DFT results

crystal & symmetry & method & result \\
\hline
K4Li2AlGaP4 & I222 & PBEsol & Ga–neighbour distance averaged over the 4 closest atoms 2.435 angstrom \\
monoclinic GaAlMg$_2$S$_5$ & C2/m, No. 12 & r2SCAN+D3(BJ) & Ga–neighbour distance averaged over the 4 closest atoms 2.304 angstrom; Al–neighbour distance averaged over the 4 closest atoms 2.277 angstrom \\